First-principles data

At the HSE06 level, cubic BaCl2 in Fm-3m shows a theoretical largest spacing between adjacent energy levels near the Fermi level of 6.751 eV and a theoretical E_gap (HOMO-LUMO) of 6.751 eV.

According to r2SCAN, Ni6CuIn2Au3 in Pmm2 (remark: doubtful: it includes the strain energy of another functional's geometry) has an energy relative to the composition-weighted average of Ni6CuIn5 and Ni6CuAu5 in their Pmm2 forms of -21.45 meV atom⁻¹.